[PBEsol] Gd,Ge-codoped polar orthorhombic (Pca2_1) Hf0.5Zr0.5O2 with Gd on 6.25% and Ge on 3.12% of the cation sites and compensating vacancies on 1.56% of the O sites, stress-free, one Zr15Hf14Gd2GeO63 SQS, homogeneous ferroelectric reversal along the tetragonal-mediated path (remark: the same calculation in r2SCAN+rVV10 missed its lab check; real films switch at far lower fields): intrinsic coercive field for forward switching, from the steepest slope of the energy path = 7.8 MV/cm, theoretical intrinsic coercivity from the steepest slope of the polarization-reversal path, backward = 6.1 MV/cm